We ran r²SCAN+rVV10 on the reaction Si-CH3 + H2S → Si-SH + CH4 of one molecule with one Si-CH3 bond in OSG (SiCOH) with one methyl group per three Si atoms (modeled as Si<sub>30</sub>C<sub>10</sub>O<sub>55</sub>H<sub>30</sub>) (one site picked for a low-lying product, d(Si–C) = 1.84 Å, attacked Si bound to 3 O + 1 C, leaving C to 3 H + 1 Si, ∠Si–C–X = 110°, 111°, 112°) (remark: this method missed its lab check on reaction energies; the glass is a bond-switching model) and found that its net reaction energy (zero at infinitely separated molecule and glass, byproduct evolved as free gas, exothermic negative) is -0.68 eV.
When rutile TiO2 with 2 Al for Ti and 1 Mo for Ti in 16 formula units (lowest arrangement found, stress-free, space group Fmm2, the ideal rutile cell's axes a ≤ b) is calculated with DFT (LDA) (remark: the same calculation in r2SCAN+rVV10 missed its lab check; functionals disagree on whether it's polar; undoped rutile TiO2 comes out much too soft), the a-axis soft-mode frequency is 48 cm-1, the ω<sub>soft</sub> (E ∥ b) is 48 cm-1, the wavenumber of the soft transverse optical phonon polarised along c is 95 cm-1, the a-axis soft-mode contribution normalized to the a-axis ionic dielectric constant is 0.30, the fractional soft-mode contribution to ε<sub>ion</sub> along b is 0.30 and the c-axis soft-mode contribution normalized to the c-axis ionic dielectric constant is 0.22.
We ran rev-vdW-DF2 on NHN(ads) → N<sub>2</sub>(ads) + H(ads) on the Ir(100) surface (remark: this method missed its lab check) and found that its transition-state energy relative to the adsorbed reactant is 0.96 eV.
When a Ga atom (in C4H10GaO; bonded to O and C, and to 2 O of the surface) of the adsorbed product of the step O-GaEt2* + N2O → O-GaEt(OEt)* + N2 (earlier: GaEt3 binds at O-H and loses Et as C2H6) on OH-covered β-Ga<sub>2</sub>O<sub>3</sub>(010) (terminal hydroxyl density 5.8 nm⁻², bridging hydroxyl density 5.8 nm⁻²) (adsorption density 0.73 nm⁻²) is calculated with HSE06 ΔSCF on r²SCAN+rVV10 geometries (remark: not checked against measurements; the product may have lower forms), the Ga 2p3/2 core-level binding-energy shift relative to Ga bonded to 3 C in gaseous GaEt3 is 0.27 eV.
We ran transition-state theory on RPBE on a single Nb adatom at a B step (with a triangular microfacet) of Zn(0001) (remark: the same calculation in r2SCAN+rVV10 missed its lab check on barriers; the prefactor is assumed, and may be tenfold off) and found that its adatom jump rate per path on the terrace at 25 °C is 1.6e-05 s⁻¹, its adatom jump rate per path on the terrace at 100 °C is 0.070 s⁻¹, its adatom jump rate per path on the terrace at 250 °C is 1000 s⁻¹ and its adatom jump rate per path on the terrace at 400 °C is 230000 s⁻¹.
When gaseous ZrH(vinyl)3 (name: hydridotrivinylzirconium) is calculated with ωB97M-V//ωB97X-D3(BJ) (remark: not checked against measurements), the vertical ionization energy is 9.17 eV, the adiabatic ionisation energy to the rearranged cation is 5.88 eV, the EA_ad (rearranged anion structure) is 0.42 eV and the vertical detachment energy of the rearranged anion is 0.80 eV.
We ran transition-state theory on r²SCAN+rVV10 on Cu/ML-WS<sub>2</sub> (single adatom) at 1.5% biaxial tension (remark: this method missed its lab check on barriers) and found that its per-path rate constant for hopping in the lowest-barrier direction at 25 °C is 1.6e+08 s⁻¹, its per-path rate constant for hopping in the lowest-barrier direction at 100 °C is 1.2e+09 s⁻¹, its per-path rate constant for hopping in the lowest-barrier direction at 250 °C is 1.3e+10 s⁻¹ and its per-path rate constant for hopping in the lowest-barrier direction at 400 °C is 4.7e+10 s⁻¹.
When the selenium self-interstitial (Se<sub>i</sub>) in cubic zinc selenide (total magnetization (μB): 1 for q = +1, 0 for q = 0) is calculated with DD-r²SCAN (remark: such values missed their lab check), the luminescence band width at 0 K for capture of an electron by the defect with charge +1 is 0.19 eV and the spectral width of the emission at T = 0 K (h⁺ capture, initial q = 0) is 0.15 eV.
When an Al atom (bonded to 4 O at 1.75 to 1.79 Å; 3.2 Å from the defect's centre; 1.7 Å into the amorphous Al2O3 from the interface) at a Si dangling bond (backed by two Si and one O) with P in place of the Si (charge -1; spin moment 1 μB; 0.8 Å into the Si from the interface) in a stack of Si(001) with an overlayer of Al<sub>2</sub>O<sub>3</sub> is calculated with r²SCAN ΔSCF on HSE06 geometries (remark: atoms' shifts narrowly missed their lab check; one small model of the interface; the mean of any spin-split line; includes a wider rearrangement of the stack; the frozen core made Al's shifts 12% off in test molecules), the Al 2p XPS peak shift toward higher binding energy from the average position inside the amorphous Al<sub>2</sub>O<sub>3</sub> before the defect is introduced is -1.38 eV.
When the gas-phase reaction TiCl3(OtBu) → TiCl3(OH) + Me2C=CH2 is calculated with ωB97M-V//PBE0-D3(BJ) (remark: not checked against measurements), the free energy change ΔG for the reaction at 500 K, 1 bar is -6 kJ/mol.
When a single Ag atom adsorbed at a close-packed step of Nb(110) is calculated with transition-state theory on r²SCAN+rVV10 with PBEsol's prefactor (remark: this method missed its lab check on barriers; the program warned about an electronic state; the slab's magnetism may be an artefact), the hop frequency per pathway along the bottom of the step at 25 °C is 4.6e+07 s⁻¹, the hop frequency per pathway along the bottom of the step at 100 °C is 3.8e+08 s⁻¹, the hop frequency per pathway along the bottom of the step at 250 °C is 4.1e+09 s⁻¹ and the hop frequency per pathway along the bottom of the step at 400 °C is 1.6e+10 s⁻¹.
When the reaction Te(C2H5)2(g) → TeC2H5* + C2H5* (dissociative adsorption; TeC2H5 goes to the In atom and C2H5 to the As atom) at two bonded surface atoms (bare In and bare As) on clean (110) surface of InAs (cell cross-section 1.57 nm² parallel to the surface) is calculated with HSE06-D3(BJ)//r²SCAN+rVV10 (remark: not checked against measurements), the adsorption energy before reaction, E(adsorbed) − E(separated) is -1.62 eV and the reaction energy relative to the separated reactants is -1.85 eV.
When the product complex of the gas-phase protolysis Rh(EtCp)(CO)2 + N2H4 → Rh(NH2NH)(CO)2 + EtCpH (singlet; EtCpH: 1-ethylcyclopentadiene) is calculated with r²SCAN-D4//ωB97X-D3(BJ) (remark: not checked against measurements), the enthalpy change from the free reactants at 298 K is 41.7 kJ/mol.
When Ga vacancy near the pseudomorphic Al<sub>0.25</sub>Ga<sub>0.75</sub>N/GaN(0001) interface (3.5 Å into the Al0.25Ga0.75N from interface 2, the N face, (000-1), of GaN against Al0.25Ga0.75N, at a site bonded to 4 N, Fermi level at the VBM of GaN, against α-Ga) is calculated with HISS (remark: one site in one model; the defect moves or rebonds away from this site; includes a wider rearrangement of the stack; a hybrid's energy for a metal is a doubtful reference; not checked against measurements), the formation energy, charge state +4 is 4.86 eV, the formation energy, charge state +3 is 5.30 eV and the formation energy, charge state +2 is 6.57 eV.
We ran r²SCAN+rVV10 on the ligand transfer O* + GeF4 → O-GeF3* + F*, which hands F to a top Hf atom (originally bonded to 6 O) on bare m-HfO<sub>2</sub>(-111) surface (simulation cell with a 1.31 nm² cross-section parallel to the surface) (remark: the saddle covers only a later part of the step) and found that its zero-point energy contribution to the activation energy from the adsorbed state is -0.03 eV and its difference in zero-point vibrational energy between the transition state and the separated reactants is 0.04 eV.
We ran r²SCAN+rVV10 with HSE06 band edges on selenium-site silicon (Si<sub>Se</sub>) in triclinic Ge<sub>4</sub>Se<sub>3</sub>S (space group P-1) (ordered alloy, site 2i (3 × Ge, avg. 2.57 Å), optimal growth for this defect, Δμ(Si) = -1.06 eV, Δμ(Se) = -0.48 eV vs. pure elements) (remark: not checked against measurements) and found that its formation energy (charge -2, Fermi level at VBM) is 4.25 eV and its midgap formation energy is 2.80 eV.
When CaCuSn (space group Imm2) (r2SCAN structure, axes a < c < b) is calculated with r²SCAN + spin-orbit coupling, the product of bulk resistivity and electron mean free path for current along a, with constant mean free path is 16.3 ×10⁻¹⁶ Ω m², the ρλ along the b axis at constant λ is 43.3 ×10⁻¹⁶ Ω m², the (ρ₀λ)_c, constant mean free path is 38.7 ×10⁻¹⁶ Ω m² and the resistivity × mean free path (constant MFP, based on direction-averaged conductivity) is 27.2 ×10⁻¹⁶ Ω m².
We ran r²SCAN+rVV10 on the reaction H2O(g) → O(surface) + H2(g) on rearranged form of bare C54-TiSi2(001), after adsorbing 5.1 O per nm² (1.57 nm² cell) (remark: not checked against measurements; a rebuilt layer, which a real surface needn't reach) and found that its average reaction energy from zero to this coverage is -1.74 eV.
When a single Hf adatom at a square-microfacet (A-type) step on the Au(111) surface is calculated with DFT (PBEsol) (remark: the same calculation in r2SCAN+rVV10 missed its lab check on barriers; the adatom is metastable, as it's lower once it enters or rearranges the surface; it may sink or react before it hops), the migration barrier along the step bottom, by hopping is 0.632 eV, the E<sub>a</sub> for step descent by hopping (initial state at the upper step edge) is 0.963 eV and the E<sub>a</sub> for step descent by exchange (initial state at the upper step edge) is 0.163 eV.
We ran DFT (r2SCAN) on the recoil ejection of OH from the surface of rearranged form of hydroxylated hexagonal La2O3(0001), with OH (OH launched as a whole along the outward normal, its O having 2 bonds to surface La and lying 0.76 Å below the outermost atom, 1.20 nm² surface cell, T = 0 K) and found that its mean O–La anchoring bond length, pre-kick is 2.46 angstrom, its d_O–H (intragroup, before kick) is 0.96 angstrom, its net Bader (AIM) charge on the group in the pre-recoil state is -0.76 e, its QTAIM charge of the kicked O atom prior to the kick is -1.34 e and its mean Bader charge on the bonded La neighbors before the kick is 2.16 e.
We ran PBEsol on HSE06 geometries on the zirconium–vacancy complex (Zr<sub>Al</sub>–V<sub>Al</sub>) in wurtzite aluminum nitride (charge 0, spin 1, about Cs symmetry, nucleus: Zr with 5 N at 1.95 to 2.57 Å, part of the defect, 4.27 Å from the atom with the most spin) (remark: the isotropic part lacks core polarization) and found that its axial hyperfine parameter b of ⁹¹Zr (defined by A∥ = a + 2b) is -0.73 MHz.
When a free-standing (001) slab of polar orthorhombic (Pca21) Hf<sub>0.5</sub>Zr<sub>0.5</sub>O<sub>2</sub> with 6 cation layers (P ∥ c, Hf/Zr layer-ordered, 1×2 supercell, passivated by 2 OH⁻ on the +P face and 2 H⁺ on the −P face, 1 Mg_Hf + 1 V_O per 53 Å², dopants in the top cation layer of the +P face) is calculated with r²SCAN+rVV10 (remark: not checked against measurements), the energy of solution of Mg from B1 MgO, releasing monoclinic HfO<sub>2</sub> is 0.328 eV per Mg.
We ran optB86b-vdW on r²SCAN geometries on Ru migration by the vacancy mechanism in IrAl (space group Pm-3m) (on Ir's site, paired with a vacancy of Ir) (remark: not checked against measurements; an upper bound; activation energies built on it missed their lab check) and found that its activation energy for migration in three dimensions is 4.92 eV and its highest saddle-point energy for solute jumps, relative to the most stable solute–vacancy pair is 4.92 eV.
We ran PBEsol on rescaled r²SCAN geometries on an isolated [0001] wire in vacuum, 0.97 nm in diameter, of trigonal Pt<sub>2</sub>Al<sub>3</sub> (space group P-3m1) (longitudinal transport at 300 K, one 24-atom Al<sub>14</sub>Pt<sub>10</sub> unit per period) (remark: not checked against measurements) and found that its ballistic conductance at E − E<sub>F</sub> = -0.2 eV is 5.95 G₀, its ballistic conductance at E − E<sub>F</sub> = -0.1 eV is 5.87 G₀, its ballistic conductance at E − E<sub>F</sub> = +0.1 eV is 4.37 G₀ and its ballistic conductance at E − E<sub>F</sub> = +0.2 eV is 4.49 G₀.